Computed values

| Formula | Space group | System | Method | Result |
|---|---|---|---|---|
| 3R-AgScO2 | - | gap: G0W0, wavelength: 193, thickness: 500 | r2SCAN with independent particles and G0W0's gap | spread of the onset of absorption between polarisations 0.00 eV; absorption coefficient at 193 nm 62.82 per μm; limiting solar efficiency of a film 500 nm thick 0.0 %; electronic permittivity by independent particles 4.83; Abbe number 19.3 |
| Sr4Sb2Se | Pbam | - | HSE06 | calculated least direct gap 1.01 eV |
| FeTiO3 | Pna21 | - | r2SCAN+U | magnetic moment 0.00 μB per atom |
| CsK2P (cesium potassium phosphide) | Fm-3m | - | r2SCAN+rVV10 | formation energy -0.36 eV per atom |